the reactant complex of the gas-phase ligand exchange YCp3 + AlCl3 → YCp2Cl + AlCpCl2, singlet by ωB97X-D3(BJ) -> Y-C distance (bond that the reaction breaks) 2.70 Å, Y-C Mayer bond order (bond that the reaction breaks) 1.14, Al-Cl distance (bond that the reaction breaks) 2.11 Å, Al-Cl Mayer bond order (bond that the reaction breaks) 1.15, Y-Cl distance (bond that the reaction forms) 5.71 Å, Y-Cl Mayer bond order (bond that the reaction forms) 0.00